Computed values

Crystal  System  Theory  Remark  Result
a free-standing (001) film of 8 cation layers cut from monoclinic (P21/c) HfO2  with 2 H2O taken up on each face per 26 Å² cell  HSE06 on r2SCAN+rVV10 geometries  this method missed its lab check; sensitive to the arrangement of H; the k-mesh can miss a band edge  ionization energy (IE) from the bulk VBM to the mean vacuum level of the two faces 7.00 eV
freestanding (010)-oriented Hf₀.₅Zr₀.₅O₂ thin film 6 cation layers thick, cut from the ferroelectric orthorhombic Pca2_1 phase  polar direction c, Hf/Zr/Hf/Zr plane sequence, each surface loses 1 O per 27 Å² cell and gains 2 Cl per O lost  HSE06 on r2SCAN+rVV10 geometries  this method missed its lab check; the k-mesh can miss a band edge  ionization energy (IE) from the bulk VBM to the mean vacuum level of the two faces 9.66 eV
a free-standing (100) film of 6 cation layers cut from brookite (Pbca) TiO2  indexed on a 9.2 × 5.4 × 5.1 Å cell, at +2% biaxial strain, bare  one-shot HSE06 on r2SCAN+rVV10 orbitals and geometries  this method missed its lab check; the k-mesh can miss a band edge  ionization energy (IE) from the bulk VBM to the mean vacuum level of the two faces 8.72 eV
freestanding ZnO thin film with (101̄0) orientation and 8 cation layers derived from the wurtzite structure (P63mc)  nothing adsorbed on either face  one-shot HSE06 on r2SCAN+rVV10 orbitals and geometries  this method missed its lab check; the k-mesh can miss a band edge  ionization energy (IE) from the bulk VBM to the mean vacuum level of the two faces 7.32 eV
free-standing (0001) film of 4 cation layers cut from layered hexagonal (P63/mmc) AlN  pristine surface, indexed using lattice parameters 3.3, 3.3 and 4.1 Å  HSE06 on r2SCAN+rVV10 geometries  this method missed its lab check; the k-mesh can miss a band edge  ionization energy (IE) from the bulk VBM to the mean vacuum level of the two faces 5.45 eV
unsupported 6-cation-layer ZrO₂ (1̄11) slab cleaved from the monoclinic P21/c phase  1 Zr of the second cation layer replaced by Sr, with 1 O vacancy, per 44 Å² cell, no adsorbates  one-shot HSE06 on r2SCAN+rVV10 orbitals and geometries  not checked against measurements; the k-mesh can miss a band edge  IP (surface near the dopants) 7.36 eV; far-side ionization potential (IP) 7.53 eV; χ (dopant-side surface) 2.34 eV; electron affinity χ on the far side of the film 2.51 eV; calculated band gap (counting any surface states) 5.0 eV
freestanding (101)-oriented ZrO₂ thin film 8 cation layers thick, cut from the ferroelectric orthorhombic Pca2_1 phase  polar axis along c, 2 H₂O adsorbed on each surface and 1 H⁺ transferred from the positive to the negative surface per 37 Å² cell  one-shot HSE06 on r2SCAN+rVV10 orbitals and geometries  this method missed its lab check; sensitive to the arrangement of H; the k-mesh can miss a band edge  ionisation energy I from bulk E_v at the surface with positive bound charge 7.43 eV; IE from the bulk valence band edge (P⁻ face) 6.42 eV
unsupported MgO(100) film (NaCl structure, Fm-3m, 8 cation layers)  2×2 supercell, 2 HCl adsorbed on each surface per 35 Å² cell  one-shot HSE06 on r2SCAN+rVV10 orbitals and geometries  not checked against measurements; sensitive to the arrangement of H; the k-mesh can miss a band edge  ionisation potential referenced to the higher of the two faces' vacuum levels 9.36 eV; IP (surface with the lower vacuum level) 7.72 eV; electron affinity χ on the side with the higher vacuum level 4.24 eV; lower-vacuum-level-side electron affinity 2.60 eV; calculated band gap (counting any surface states) 5.1 eV